compound; case; method; remark; result
an isolated pair of neutral Be and Cu atoms; lowest electronic state found, relative to the separate atoms; scalar-relativistic r²SCAN; not checked against measurements; "interaction potential at an internuclear distance of 0.1 Å 8265.8 eV; interaction potential at an internuclear distance of 0.125 Å 5763.9 eV; interaction potential at an internuclear distance of 0.15 Å 4199.8 eV; interaction potential at an internuclear distance of 0.2 Å 2401.8 eV; interaction potential at an internuclear distance of 0.25 Å 1471.7 eV; interaction potential at an internuclear distance of 0.3 Å 956.5 eV"
thermal ALD of ruthenium films on Ru(0001) from Ru3(CO)12, with H2 as the second reactant; doses: 10 Pa for 2 s then 100 Pa for 10 s, with 5 s purges; a mean-field microkinetic model on rev-vdW-DF2 (worse than guessing on published processes); "this model missed its lab check; the model has no sink for the precursor's carbon, so any that stays limits growth; unlimited, CVD-like growth from an endless supply of gas"; net Ru GPC at 100 °C 1.7 atoms/nm²